Ti monomer at a B step, the kind with triangular microfacets, on Ti(0001) by transition-state theory on PBEsol (remark: the same calculation in r2SCAN+rVV10 missed its lab check on barriers; functionals disagree on its spin; the prefactor is assumed, and may be tenfold off) => step-edge exchange rate per path for adatom descent at 25 °C 2.4e+06 s⁻¹, step-edge exchange rate per path for adatom descent at 100 °C 3.4e+07 s⁻¹, step-edge exchange rate per path for adatom descent at 250 °C 7.1e+08 s⁻¹, step-edge exchange rate per path for adatom descent at 400 °C 3.9e+09 s⁻¹
Mg monomer at an A step (square microfacet) on Zn(0001) by transition-state theory on RPBE with r2SCAN+rVV10's prefactor (remark: the same calculation in r2SCAN+rVV10 missed its lab check on barriers; the prefactor is assumed, and may be tenfold off; only a scale, as the barrier is under 3 kT) => step-edge exchange rate per path for adatom descent at 25 °C 2.7e+12 s⁻¹, step-edge exchange rate per path for adatom descent at 100 °C 2.8e+12 s⁻¹, step-edge exchange rate per path for adatom descent at 250 °C 2.9e+12 s⁻¹, step-edge exchange rate per path for adatom descent at 400 °C 3e+12 s⁻¹
In monomer at a close-packed step on Nb(110) by transition-state theory on RPBE with PBEsol's prefactor (remark: the same calculation in r2SCAN+rVV10 missed its lab check on barriers; the slab's magnetism may be an artefact; the prefactor is assumed, and may be tenfold off) => step-edge exchange rate per path for adatom descent at 25 °C 2.4 s⁻¹, step-edge exchange rate per path for adatom descent at 100 °C 530 s⁻¹, step-edge exchange rate per path for adatom descent at 250 °C 250000 s⁻¹, step-edge exchange rate per path for adatom descent at 400 °C 7.7e+06 s⁻¹
Fe monomer at an A step (square microfacet) on Pd(111) by transition-state theory on RPBE with PBEsol's prefactor (remark: the same calculation in r2SCAN+rVV10 missed its lab check on barriers; the adatom is metastable, as it's lower once it enters or rearranges the surface; the slab's magnetism may be an artefact; the prefactor is assumed, and may be tenfold off; only a scale, as the barrier is under 3 kT) => step-edge exchange rate per path for adatom descent at 25 °C 4.5e+11 s⁻¹, step-edge exchange rate per path for adatom descent at 100 °C 6.7e+11 s⁻¹, step-edge exchange rate per path for adatom descent at 250 °C 1e+12 s⁻¹, step-edge exchange rate per path for adatom descent at 400 °C 1.3e+12 s⁻¹
Ti/Mg(0001) (single adatom, B step, triangular microfacet) by transition-state theory on r2SCAN+rVV10 (remark: this method missed its lab check on barriers; the adatom is metastable, as it's lower once it enters or rearranges the surface; the prefactor is assumed, and may be tenfold off; only a scale, as the barrier is under 3 kT) => step-edge exchange rate per path for adatom descent at 25 °C 2.1e+12 s⁻¹, step-edge exchange rate per path for adatom descent at 100 °C 2.2e+12 s⁻¹, step-edge exchange rate per path for adatom descent at 250 °C 2.2e+12 s⁻¹, step-edge exchange rate per path for adatom descent at 400 °C 2.3e+12 s⁻¹
Mo monomer at an A step (square microfacet) on Ag(111) by transition-state theory on RPBE with r2SCAN+rVV10's prefactor (remark: the same calculation in r2SCAN+rVV10 missed its lab check on barriers; the adatom is metastable, as it's lower once it enters or rearranges the surface; the prefactor is assumed, and may be tenfold off) => step-edge exchange rate per path for adatom descent at 25 °C 2.5e+09 s⁻¹, step-edge exchange rate per path for adatom descent at 100 °C 8.5e+09 s⁻¹, step-edge exchange rate per path for adatom descent at 250 °C 3.4e+10 s⁻¹
Zn monomer at a close-packed step on Au(100) by transition-state theory on PBEsol with r2SCAN+rVV10's prefactor (remark: the same calculation in r2SCAN+rVV10 missed its lab check on barriers; the prefactor is assumed, and may be tenfold off) => step-edge exchange rate per path for adatom descent at 25 °C 4100 s⁻¹, step-edge exchange rate per path for adatom descent at 100 °C 280000 s⁻¹, step-edge exchange rate per path for adatom descent at 250 °C 3.4e+07 s⁻¹, step-edge exchange rate per path for adatom descent at 400 °C 5e+08 s⁻¹
Ni/Rh(111) (single adatom, B step, triangular microfacet) by transition-state theory on r2SCAN+rVV10 with PBEsol's prefactor (remark: this method missed its lab check on barriers; the slab's magnetism may be an artefact; the prefactor is assumed, and may be tenfold off) => step-edge exchange rate per path for adatom descent at 25 °C 23000 s⁻¹, step-edge exchange rate per path for adatom descent at 100 °C 950000 s⁻¹, step-edge exchange rate per path for adatom descent at 250 °C 6.6e+07 s⁻¹, step-edge exchange rate per path for adatom descent at 400 °C 6.9e+08 s⁻¹
Zr/Al(111) (single adatom, B step, triangular microfacet) by transition-state theory on RPBE with r2SCAN+rVV10's prefactor (remark: the same calculation in r2SCAN+rVV10 missed its lab check on barriers; the adatom is metastable, as it's lower once it enters or rearranges the surface; the prefactor is assumed, and may be tenfold off; only a scale, as the barrier is under 3 kT) => step-edge exchange rate per path for adatom descent at 25 °C 1.5e+12 s⁻¹, step-edge exchange rate per path for adatom descent at 100 °C 1.6e+12 s⁻¹, step-edge exchange rate per path for adatom descent at 250 °C 1.7e+12 s⁻¹, step-edge exchange rate per path for adatom descent at 400 °C 1.8e+12 s⁻¹
Ir monomer at an A step (square microfacet) on Pt(111) by transition-state theory on r2SCAN+rVV10 with PBEsol's prefactor (remark: this method missed its lab check on barriers; functionals disagree on its spin; the slab's magnetism may be an artefact; the prefactor is assumed, and may be tenfold off) => step-edge exchange rate per path for adatom descent at 25 °C 1.6e+10 s⁻¹, step-edge exchange rate per path for adatom descent at 100 °C 4.6e+10 s⁻¹, step-edge exchange rate per path for adatom descent at 250 °C 1.5e+11 s⁻¹
Hf monomer at an A step (square microfacet) on Ir(111) by transition-state theory on RPBE with r2SCAN+rVV10's prefactor (remark: the same calculation in r2SCAN+rVV10 missed its lab check on barriers; the prefactor is assumed, and may be tenfold off) => step-edge exchange rate per path for adatom descent at 25 °C 4.6 s⁻¹, step-edge exchange rate per path for adatom descent at 100 °C 1000 s⁻¹, step-edge exchange rate per path for adatom descent at 250 °C 480000 s⁻¹, step-edge exchange rate per path for adatom descent at 400 °C 1.4e+07 s⁻¹
Ru monomer at a close-packed step on Ni(100) by transition-state theory on r2SCAN+rVV10 with RPBE's prefactor (remark: this method missed its lab check on barriers; the adatom is metastable, as it's lower once it enters or rearranges the surface; the prefactor is assumed, and may be tenfold off) => step-edge exchange rate per path for adatom descent at 25 °C 1.0 s⁻¹, step-edge exchange rate per path for adatom descent at 100 °C 320 s⁻¹, step-edge exchange rate per path for adatom descent at 250 °C 230000 s⁻¹, step-edge exchange rate per path for adatom descent at 400 °C 8.8e+06 s⁻¹
a single Fe adatom at a close-packed step of Mo(110) by transition-state theory on RPBE with r2SCAN+rVV10's prefactor (remark: the same calculation in r2SCAN+rVV10 missed its lab check on barriers; the prefactor is assumed, and may be tenfold off) => step-edge exchange rate per path for adatom descent at 25 °C 0.017 s⁻¹, step-edge exchange rate per path for adatom descent at 100 °C 11 s⁻¹, step-edge exchange rate per path for adatom descent at 250 °C 18000 s⁻¹, step-edge exchange rate per path for adatom descent at 400 °C 1.1e+06 s⁻¹
a single Nb adatom at a close-packed step of V(110) by transition-state theory on RPBE with PBEsol's prefactor (remark: the same calculation in r2SCAN+rVV10 missed its lab check on barriers; the prefactor is assumed, and may be tenfold off; only a scale, as the barrier is under 3 kT) => step-edge exchange rate per path for adatom descent at 400 °C 1.8e+11 s⁻¹